DFT results

Within ωB97M-V//ωB97X-D3(BJ), the gas-phase electron-impact dissociative ionization V(OH) + e⁻ → V⁺ + OH + 2e⁻ (remark: not checked against measurements) is found to have a thermochemical threshold at 0 K of 10.92 eV.

the gas-phase dissociative ionization e⁻ + NEtMe2 → CH2NMe2⁺ + CH3 + 2 e⁻ (parent molecule: ethyldimethylamine) was studied in PBE0-D3(BJ)//ωB97X-D3(BJ), where its thermochemical threshold at 0 K equals 8.91 eV.

Within B2GP-PLYP-D3(BJ)//ωB97X-D3(BJ), electron-impact cracking of PH$_{2}$(OH) gas to PH(OH)⁺ + H + 2e⁻ (remark: not checked against measurements) is found to have a thermochemical threshold at 0 K of 11.46 eV.

the gas-phase dissociative electron attachment e⁻ + ZrMeF3 → ZrMeF2⁻ + F was studied in r²SCAN-D4//ωB97X-D3(BJ) (remark: not checked against measurements), where its thermochemical threshold at 0 K equals 6.20 eV.

Within CCSD(T)//ωB97X-D3(BJ), the gas-phase electron–MoBr(CO)₃ collision process yielding the Mo(CO)₃⁺ fragment ion, a neutral Br atom and 2 free electrons (remark: not checked against measurements) is found to have a thermochemical threshold at 0 K of 11.11 eV.

the gas-phase dissociative electron attachment e⁻ + Se(OMe)2 → Se(OMe) + OCH3⁻ was studied in PBE0-D3(BJ)//ωB97X-D3(BJ) (remark: not checked against measurements), where its thermochemical threshold at 0 K equals 0.90 eV.

the gas-phase dissociative electron attachment e⁻ + TiMeF → TiMe + F⁻ was studied in r²SCAN-D4//ωB97X-D3(BJ) (remark: not checked against measurements), where its thermochemical threshold at 0 K equals 3.11 eV.

the gas-phase ion-pair formation e⁻ + SiCl2(OEt) → SiCl(OEt)⁺ + Cl⁻ + e⁻ was studied in CCSD(T)//ωB97X-D3(BJ) (remark: not checked against measurements), where its thermochemical threshold at 0 K equals 8.13 eV.

the gas-phase dissociative ionization e⁻ + Zr(CH2SiMe3)Cl3 → Zr(CH2SiMe3)Cl2 + Cl⁺ + 2 e⁻ was studied in ωB97M-V//ωB97X-D3(BJ) (remark: not checked against measurements), where its thermochemical threshold at 0 K equals 18.10 eV.

Within r²SCAN-D4//ωB97X-D3(BJ), the gas-phase electron-impact dissociative ionization e + In(SiH$_{3}$)$_{3}$ → In(SiH$_{3}$)$_{2}$⁺ + SiH$_{3}$ + 2e (remark: not checked against measurements) is found to have a thermochemical threshold at 0 K of 8.55 eV.

the gas-phase dissociative ionization e⁻ + SiH2(iPr) → SiH2 + iPr⁺ + 2 e⁻ was studied in PBE0-D3(BJ)//ωB97X-D3(BJ) (remark: not checked against measurements), where its thermochemical threshold at 0 K equals 9.92 eV.

dissociative ionization of gaseous NbO$_{2}$Cl into NbO$_{2}$ + Cl⁺ + 2 e⁻ by electron impact was studied in CCSD(T)//ωB97X-D3(BJ) (remark: not checked against measurements; some of this molecule's thresholds have a large triples correction), where its thermochemical threshold at 0 K equals 17.58 eV.

the electron-attachment-induced fragmentation of vapor-phase AlHCl₂ into AlCl₂⁻ and neutral H was studied in B2GP-PLYP-D3(BJ)//ωB97X-D3(BJ) (remark: not checked against measurements), where its thermochemical threshold at 0 K equals 1.23 eV.

the gas-phase dissociative ionization e⁻ + GeMe2Et → GeMeEt⁺ + CH3 + 2 e⁻ was studied in PBE0-D3(BJ)//ωB97X-D3(BJ) (remark: not checked against measurements), where its thermochemical threshold at 0 K equals 9.70 eV.

Within r²SCAN-D4//ωB97X-D3(BJ), the dissociative attachment of a free electron to GeCl$_{2}$(C$_{2}$H$_{4}$) (gas phase, products GeCl(C$_{2}$H$_{4}$)⁻ and Cl) (remark: not checked against measurements) is found to have a thermochemical threshold at 0 K of 1.67 eV.

the F⁻ + SnF$_{2}$(OH)⁺ ion-pair channel of gas-phase SnF$_{3}$(OH) under electron impact was studied in PBE0-D3(BJ)//ωB97X-D3(BJ) (remark: not checked against measurements), where its thermochemical threshold at 0 K equals 10.64 eV.